Simulation summary

With r²SCAN+rVV10, we obtain for cubic HfN(100) on an orthorhombic AgCd2GaS4(100) substrate (remark: this method failed a lab check: work of separation) a work of separation W_sep of 1.47 J/m2.
Calculations on cubic AlP(110) on top of monoclinic Lu2WO6(100), fit 2 with r²SCAN+rVV10 with HSE06 band edges yield a ΔEv (AlP relative to Lu2WO6) of 3.21 eV and a ΔEc (AlP relative to Lu2WO6) of 0.735 eV.
Calculations on AlIn2N3 (Cmc2_1, #36) with an estimate of the branch point (r²SCAN+rVV10) yield a charge neutrality level (CNL) measured from the top of the valence band of 1.55 eV.
With r²SCAN+rVV10, we obtain for hexagonal ZrNi3(10-11) on a W(110) [Im-3m] substrate, fit 3 a work of separation W_sep of 5.31 J/m2, a shortest nearest-neighbor distance across the interface of 2.37 Å and a contact potential difference of -0.274 eV.
Calculations on cubic MgPd(110) on a cubic Al(110) substrate, fit 3 with r²SCAN+rVV10 yield a work of separation W_sep of 2.27 J/m2, a shortest nearest-neighbor distance across the interface of 2.42 Å and a contact potential difference of 0.0229 eV.
Calculations on a bilayer with SnO on top of HfS3 with r²SCAN+rVV10 with HSE06 band edges (remark: this method failed a lab check: barrier for holes) yield a ΔEv (HfS3 relative to SnO) of -0.425 eV.
Calculations on a cubic Ag(111) contact on cubic InAs(110), fit 3 with r²SCAN+rVV10 with HSE06 band edges (remark: this method failed a lab check: a barrier's change between two metals on one substrate) yield a ΦBn of -0.255 eV and a ΦBp of 0.545 eV.
Calculations on orthorhombic AuSn4(110) on a hexagonal CuI(10-10) substrate with r²SCAN+rVV10 (remark: this method failed a lab check: work of separation) yield a work of separation W_sep of 0.493 J/m2.
Calculations on Fm-3m La(111) on P63/mmc Zr(0001) with r²SCAN+rVV10 yield a work of separation W_sep of 2.47 J/m2, a shortest nearest-neighbor distance across the interface of 3.09 Å and a contact potential difference of -1.00 eV.
With DFT-r2SCAN, we obtain for Ag3Zr2 (P4/nmm, #129) a compression modulus of 119 GPa.
With r²SCAN+rVV10, we obtain for cubic KMgH3(100) on a cubic MgIn2S4(100) substrate a work of separation W_sep of 1.35 J/m2, a shortest nearest-neighbor distance across the interface of 1.79 Å and a potential step due to the interface dipole of -2.87 eV.
With r²SCAN+rVV10, we obtain for monoclinic MoO2(010) on a cubic YPd3(111) substrate a work of separation W_sep of 2.04 J/m2, a shortest nearest-neighbor distance across the interface of 2.17 Å and a contact potential difference of 0.948 eV.
Calculations on I4/mmm Pt2Si(100) on C2/m AlNbO4(001) with r²SCAN+rVV10 with HSE06 band edges (remark: this method failed a lab check: a barrier's change between two metals on one substrate) yield a ΦBn of 0.924 eV and a ΦBp of 4.19 eV.
With r²SCAN+rVV10, we obtain for rhombohedral RbYS2(10-14) on an orthorhombic FeSi2(201) substrate a work of separation W_sep of 1.10 J/m2, a shortest nearest-neighbor distance across the interface of 2.18 Å and a potential step due to the interface dipole of -1.58 eV.
With r²SCAN+rVV10, we obtain for tetragonal YSi2(101) on a rhombohedral Bi2Te3(0001) substrate (remark: this method failed a lab check: work of separation) a work of separation W_sep of 0.867 J/m2.
Calculations on the Sb(0001)/monolayer PtTe2 junction with r²SCAN+rVV10 with HSE06 band edges (remark: this method failed a lab check: a barrier's change between two contacts, against spectra) yield a ΦBn of 0.412 eV and a ΦBp of 0.239 eV.
With r²SCAN+rVV10 with HSE06 band edges, we obtain for a bilayer with MgBr2 on top of WS2 a ΔEc (MgBr2 relative to WS2) of 1.68 eV.
With r²SCAN+rVV10, we obtain for rhombohedral CuRhO2(01-12) on a hexagonal MoTe2(0001) substrate a work of separation W_sep of 0.917 J/m2, a shortest nearest-neighbor distance across the interface of 2.62 Å and a potential step due to the interface dipole of 0.444 eV.
Calculations on a bilayer with BN on top of BiITe with r²SCAN+rVV10 with HSE06 band edges (remark: this method failed a lab check: barrier for holes) yield a ΔEv (BiITe relative to BN) of 0.952 eV.
With HSE06 with spin–orbit coupling, we obtain for Ga0.5In0.5P/In0.25Al0.625Ga0.125P on a (001) GaAs substrate a ΔEc (In0.25Al0.625Ga0.125P relative to Ga0.5In0.5P) of -0.182 eV, a ΔEv (Ga0.5In0.5P relative to In0.25Al0.625Ga0.125P) of 0.262 eV, a calculated bandgap of Ga0.5In0.5P of 1.94 eV and a calculated bandgap of In0.25Al0.625Ga0.125P of 2.02 eV.
Calculations on Na6ZnBr8 (Fm-3m) with r²SCAN+rVV10 yield a theoretical density of 3.51 g/cm³, an energy above the convex hull of competing phases of 21 meV per atom and a cohesion energy of 2.98 eV/atom.
Calculations on Fm-3m Cs2GeF6(111) on F-43m SiC(111)B with r²SCAN+rVV10 yield a work of separation W_sep of 0.603 J/m2, a shortest nearest-neighbor distance across the interface of 1.84 Å and a potential step due to the interface dipole of -3.30 eV.
Calculations on monoclinic ZnWO4(110) on an orthorhombic MgTi2O5(001) substrate with r²SCAN+rVV10 yield a work of separation W_sep of 1.33 J/m2, a shortest nearest-neighbor distance across the interface of 1.96 Å and a potential step due to the interface dipole of 1.64 eV.
Calculations on a bilayer with BN on top of Cu2WS4 with r²SCAN+rVV10 with HSE06 band edges yield a ΔEc (BN relative to Cu2WS4) of 2.84 eV.